DFT results

We ran the relaxation of a second structure type (r2SCAN+rVV10) on AuHgTe2 (No. 14) and found that its calculated chalcopyrite-phase band gap Eg with the functional used is 0.00 eV.